Computed values

## SnSi2 [Imma], -0.75% biaxial strain in the (001) plane
LDA results
calculated band gap: 0.00 eV

## KLaSeTe [R3m]
r²SCAN results
hole mass (harmonic mean over directions): 0.629 m_e

## zinc-blende AlP, +3% shear strain between [110] and [001]
HSE06 results
calculated smallest direct gap: 3.974 eV
experimental value: unstrained AlP (zincblende, F-43m): smallest direct gap 3.63 eV (4 K, optical)

## BeCdSn2SbAs3 [Cm]
GGA-PBEsol results
formation energy: -0.07 eV per atom

## Ti4TaCu3 [P4/mmm]
r²SCAN results
density of states within about 0.2 eV of the Fermi level: 1.220 states/eV per atom
shear modulus (Hill average): 38.23 GPa
Young's modulus (Hill average): 105.2 GPa
elastic constant C11: 167.0 GPa
elastic constant C12: 111.8 GPa
elastic constant C13: 132.5 GPa

## PoSe2 [C2/m]
r²SCAN+rVV10 results
formation energy: -0.07 eV per atom

## Pt2IrZn [Cmmm]
HSE12s results
remark: without LO-TO splitting
highest zone-center phonon frequency: 206 cm⁻¹

## RbFeS2 [C2/c]
GAM results
formation energy: -0.70 eV per atom